Computed values

Calculations on Tl<sub>2</sub>VO<sub>3</sub> (No. 11) with r2SCAN+U yield a rigidity modulus of 10 GPa and an E of 26 GPa.

With r2SCAN with the coupling to phonons, we obtain for LiAl<sub>7</sub> (No. 225) (spin-orbit: if heavy) a Sommerfeld constant from r2SCAN with any spin-orbit coupling correction included of 8.74 mJ/(mol K²).

Calculations on a (110) slab of Cd<sub>4</sub>InGaAs<sub>2</sub>S<sub>4</sub> (No. 8) with r2SCAN+rVV10 yield a surface energy σ of 0.58 J/m^2.

With r2SCAN, we obtain for La<sub>2</sub>GaN<sub>3</sub> (No. 15) a r2SCAN phonon thermal conductivity in the a direction at 300 K from Boltzmann transport theory of 2.72 W/(m K), a component of the lattice thermal conductivity tensor along b at 300 K (DFT-r2SCAN, BTE) of 2.64 W/(m K), a κ<sub>ph</sub> ∥ c (300 K, BTE, r2SCAN) of 2.81 W/(m K), a Λ at κ<sub>cum</sub>/κ<sub>L</sub> = 0.5 (r2SCAN phonon BTE, 300 K) of 30.5 nm, a direction-averaged phonon thermal conductivity of the isotopically pure crystal at 300 K from the Boltzmann transport equation with r2SCAN of 2.73 W/(m K) and a 4-phonon to total scattering rate ratio for heat-carrying modes (phonon BTE, r2SCAN, 300 K) of 8.7 %.

Calculations on LiSi3As3 (C2/m) (element: Li) with r2SCAN+rVV10, harmonic yield a one-dimensional root-mean-square displacement of lithium at 298 K from r2SCAN of 0.183 Å.

Calculations on a (112) slab of Cs<sub>4</sub>VSe<sub>4</sub> (No. 142) with r2SCAN yield a surface energy σ of 0.17 J/m^2.

With r2SCAN+rVV10, we obtain for Ca<sub>2</sub>BiMnSe<sub>4</sub> (No. 123) a bulk modulus K of 58 GPa.

With r2SCAN, we obtain for Na2ZnSiSe4 (I-42m) a computed energy gap of 2.52 eV.